First-principles data

- Cu$_2$Al$_2$Se$_3$Te (C2), phosphorus at the selenium position ($\mathrm{P_{Se}}$) (site 2 of 2), 1 out of 12: hybrid DFT (HSE06) substitution energy 1.80 eV